{"formula": "Mo4S5SeTe2", "sg": "Pm", "case": "Cl substituting for Te (site 2 of 2), 1 in 4", "xc": "r2SCAN+D3(BJ)", "unit cell dimension a [angstrom]": 5.626, "b-axis lattice constant [angstrom]": 3.251, "lattice parameter c [angstrom]": 12.93, "doped-site bond distance d_avg, averaged over the 3 nearest neighbours [angstrom]": 2.518, "change in average atomic volume [%]": -1.736}
{"formula": "Ni2B (dinickel boride)", "sg": "I4/mcm", "case": "Ag atom occupying a Ni lattice site, sublattice concentration 1/16", "xc": "r2SCAN", "unit cell dimension a [angstrom]": 4.978, "lattice parameter c [angstrom]": 4.270, "doped-site bond distance d_avg, averaged over the 15 nearest neighbours [angstrom]": 2.532, "change in average atomic volume [%]": 3.441}
{"formula": "YRh2Zn3", "sg": "P6/mmm", "xc": "r2SCAN", "unit cell dimension a [angstrom]": 5.251, "lattice parameter c [angstrom]": 4.145}
{"formula": "GaPSe4", "sg": "P-42c", "case": "Sb substituting for Se, 1 in 32", "xc": "r2SCAN+D3(BJ)", "unit cell dimension a [angstrom]": 6.129, "lattice parameter c [angstrom]": 8.899, "doped-site bond distance d_avg, averaged over the 2 nearest neighbours [angstrom]": 2.609, "change in average atomic volume [%]": 1.041}
{"formula": "AgGeTaO5", "sg": "C2/c", "xc": "r2SCAN", "unit cell dimension a [angstrom]": 6.902, "b-axis lattice constant [angstrom]": 9.018, "lattice parameter c [angstrom]": 7.465}
{"formula": "Au2In3Sb5", "sg": "C2/m", "xc": "r2SCAN", "unit cell dimension a [angstrom]": 14.02, "b-axis lattice constant [angstrom]": 4.151, "lattice parameter c [angstrom]": 10.38, "mass per unit volume [g cm⁻³]": 8.556, "mean nearest-neighbour (NN) spacing [angstrom]": 2.878, "conventional unit-cell parameter β [deg]": 120.0}
{"formula": "CoCs2SiO4", "sg": "Cmc2_1", "case": "vanadium atom occupying a Si lattice site, sublattice concentration 1/4", "xc": "r2SCAN", "unit cell dimension a [angstrom]": 5.896, "b-axis lattice constant [angstrom]": 12.45, "lattice parameter c [angstrom]": 8.156, "doped-site bond distance d_avg, averaged over the 4 nearest neighbours [angstrom]": 1.753, "change in average atomic volume [%]": 1.292}
{"formula": "MoNb4SSe9", "sg": "R3m", "case": "Sb atom occupying a Se lattice site (site 8 of 9), 3.7% Sb-doped", "xc": "rVV10", "unit cell dimension a [angstrom]": 3.457, "lattice parameter c [angstrom]": 96.72, "doped-site bond distance d_avg, averaged over the 3 nearest neighbours [angstrom]": 2.979, "change in average atomic volume [%]": 0.305}
{"formula": "ScTe", "sg": "P63/mmc", "case": "Se substituting for Te (site 2 of 2), 1 in 16", "xc": "r2SCAN", "unit cell dimension a [angstrom]": 4.109, "lattice parameter c [angstrom]": 13.75, "doped-site bond distance d_avg, averaged over the 6 nearest neighbours [angstrom]": 2.794, "change in average atomic volume [%]": -1.110}
{"formula": "Ni2CoTi2Si4", "sg": "P-3m1", "xc": "r2SCAN", "unit cell dimension a [angstrom]": 3.868, "lattice parameter c [angstrom]": 9.576}
{"formula": "ScCu5", "sg": "F-43m", "xc": "r2SCAN", "unit cell dimension a [angstrom]": 6.815}
{"formula": "ZrMnCu2S4", "sg": "Fmm2", "xc": "PBEsol", "unit cell dimension a [angstrom]": 7.630, "b-axis lattice constant [angstrom]": 7.644, "lattice parameter c [angstrom]": 10.65}